Computed values

According to rev-vdW-DF2, Cl_1 on clean RuAl(110) has a distance to the nearest Al atom (at its lowest site) of 2.47 Å, a height above the clean surface's outermost atom (at its lowest site) of 1.93 Å, a Bader charge (at its lowest site) of -0.60 e and a magnitude of its Hirshfeld spin moment (at its lowest site) of 0.00 μB.
At the r2SCAN+rVV10 level, an isolated S adatom on Al(100) shows a distance to the nearest Al atom (at its lowest site) of 2.27 Å, a height above the clean surface's outermost atom (at its lowest site) of 1.49 Å and a magnitude of its Hirshfeld spin moment (at its lowest site) of 0.00 μB.